Calculated properties

1. plasma-free ALD of Rh metal on Rh(100) with the Rh(I) precursor CpRh(CO)2 and O₂, doses: 10 Pa for 2 s then 100 Pa for 10 s, with 5 s purges: a mean-field microkinetic model on optB88-vdW//rev-vdW-DF2 (worse than guessing on published processes) (remark: this model missed its lab check; the precursor already loosens a ligand as it lands; the model has no sink for the precursor's carbon, so any that stays limits growth; saturation is unsure, as dense layers rebuild the surface; self-limited growth) net growth per cycle (GPC) of Rh at 200 °C 5.0 atoms/nm², net growth per cycle (GPC) of Rh at 300 °C 4.2 atoms/nm², net growth per cycle (GPC) of Rh at 400 °C 3.7 atoms/nm²